Simulation summary

* amorphous InGaZnO4, metal atom (of those within 4 Å) whose 1s level changes most at an O vacancy (charge +2): r²SCAN ΔSCF (remark: not checked against measurements; a learned potential made the glass; without the cell's charged background, about 0.2 eV higher per unit of positive charge; some sites include a lasting rearrangement of the glass) Zn 2p BE shift vs. the defect-free film's Zn mean (average of the 20 sites with 4 O as bonded neighbors) 0.35 eV